DFT results

Ag3 Au1 Ti4 Zn8 (I4/mmm, No. 139)
functional: SOGGA
remark: doubtful: it includes the strain energy of another functional's geometry
energy of mixing from TiAuZn2 and TiAgZn2 in the P4/mmm structure: 8.559 meV/atom